At the transition-state theory on ωB97M-V//r2SCAN+rVV10 level, H2 adsorbed on a full inhibitor layer of acetic acid (bound by AcOH + OH* → C2H3O2* + H2O; 3.9 per nm²) on amorphous Ta2O5 with 4.7 OH per nm² (1.27 nm² cell, gas at 10 Pa) (remark: r2SCAN+rVV10 missed its lab check on layers' densities and losses; one patch of a glass that a learned potential made; the reference surface relaxed to a lower form; the slab has a lower form) shows a log10 of the fractional coverage of physisorbed or chemisorbed intact molecules in equilibrium with the gas at 250 °C, not counting reactions of -7.5.

According to transition-state theory on ωB97M-V//r2SCAN+rVV10, tetrakis(tert-butoxo)hafnium adsorbed on β-Si₃N₄(0001) with 6.0 × 10¹⁴ cm⁻² OH and 6.0 × 10¹⁴ cm⁻² NH (10 Pa gas pressure, 1.50 nm² cell) (remark: not checked against measurements; the slab has a lower form) has a log10 of the fractional coverage of physisorbed or chemisorbed intact molecules in equilibrium with the gas at 250 °C, not counting reactions of -6.7.

According to transition-state theory on r2SCAN+rVV10, HfCl4 adsorbed on a full inhibitor layer of hexafluoroacetylacetone (enol) (bound by Hhfac → C5HO2F6* + ½ H2; 2.5 per nm²) on clean (0001) facet of Ru (10 Pa gas pressure, 1.57 nm² cell) (remark: not checked against measurements; with estimated vibrations) has a log10 of the fractional coverage of physisorbed or chemisorbed intact molecules in equilibrium with the gas at 250 °C, not counting reactions of -9.4.

According to transition-state theory on optB88-vdW//r2SCAN+rVV10, ZrCl4 adsorbed on a-SiO₂ (4.1 OH/nm²) (10 Pa gas pressure, 1.45 nm² cell) (remark: not checked against measurements; one patch of a glass that a learned potential made; the slab has a lower form) has a log10 of the fractional coverage of physisorbed or chemisorbed intact molecules in equilibrium with the gas at 250 °C, not counting reactions of -1.9.